Simulation summary

| Formula | Space group | System | Functional | Remark | Result |
|---|---|---|---|---|---|
| TiAuIn₂ | P4/mmm, no. 123 | under uniaxial strain of -3.6% in the [001] direction, other dimensions fixed | DFT (r2SCAN) | - | density of states within about 0.2 eV of the Fermi level 0.502 states/eV per atom; mean Fermi velocity 4.551 10⁵ m/s; energy relative to the unstrained cell 13.10 meV/atom; uniaxial stress, positive in tension -6.321 GPa |
| CaAuAl₆ | P4/mmm, no. 123 | - | hybrid DFT (HSE06) | - | formation energy -0.31 eV/atom |
| VTa4 | R-3m | - | r2SCAN-L | - | density of states within about 0.2 eV of the Fermi level 1.486 states/eV per atom |
| W₂VC₂Si | Cm, no. 8 | - | BEEF-vdW | doubtful: it includes the strain energy of another functional's geometry | formation energy 0.11 eV/atom |
| KLiCdS₂ | P2/c, no. 13 | - | DFT (PBEsol) | without LO-TO splitting | highest zone-center phonon 631 cm-1 |
| HfSnS2Se2 | Cm | -4.5% uniaxial strain along [001] | r2SCAN+D3(BJ) | - | lattice constant a 13.60 Å; lattice constant b 3.754 Å; lattice constant c 6.224 Å; density 5.989 g/cm³; mean distance to the nearest neighbour 2.569 Å; longest distance from Sn to its first shell of neighbours 2.657 Å |
| Sr₂CdAsSb | Cmc2₁, no. 36 | - | DFT (r2SCAN) | - | lowest optical phonon at the zone centre (negative if imaginary) 51.34 cm⁻¹ |
| MgAg₂SnTe₄ | I-4, no. 82 | +2.4% uniaxial strain parallel to [100] | MACE-MPA-0 (machine-learned potential) | - | lowest optical phonon at the zone centre (negative if imaginary) 30.41 cm⁻¹ |
| TaNi₂Si₃ | P-4m2, no. 115 | - | HISS | without LO-TO splitting | highest zone-center phonon 387 cm-1 |
| CsIrTe2 | R-3m | - | DD-RSH-CAM | - | calculated smallest direct gap 1.591 eV |
| Ba₂Ca₂BiTe₂Br | I4/mmm, no. 139 | - | PET-OMat-S (machine-learned potential) | - | elastic constant C44 10.09 GPa; highest zone-centre vibration of the computed cell 134.3 cm⁻¹; Poisson's ratio (Hill average) 0.250; longitudinal speed of sound in a polycrystal 3.155 km/s; transverse speed of sound in a polycrystal 1.820 km/s; elastic Debye temperature 176.7 K |
| ordered Mg₀.₅Zn₀.₅Se₀.₂₅S₀.₇₅ | C2, no. 5 | - | PET-OMAD-S (machine-learned potential) | - | volume 21.6 Å³/atom |
| La₂P | I4₁/amd, no. 141 | - | GAM | - | formation energy -0.58 eV/atom |
| Sc₂AsTe | R-3m, no. 166 | - | DFT (LDA) | - | volume 21.5 Å³/atom |
| SnSiO4 | P2/c | - | DFT (r2SCAN) | - | shear modulus (Hill average) 135.6 GPa; Young's modulus (Hill average) 345.6 GPa; Poisson's ratio (Hill average) 0.274; longitudinal speed of sound in a polycrystal 8.492 km/s; transverse speed of sound in a polycrystal 4.737 km/s |
| KCuAgBiCl₆ | R3, no. 146 | - | DFT (PBEsol) | - | static dielectric constant 8.7 |